GFN1-xTB (tight binding) gives GeSi5 (space group P31m) (in the unit cell of SnSi5) (remark: without LO-TO splitting) a highest zone-center phonon frequency of 410 cm-1. SevenNet-l3i5 (machine-learned potential) gives Sn4Ni3Au (space group P2/m) (remark: without LO-TO splitting) a highest zone-center phonon frequency of 235 cm-1.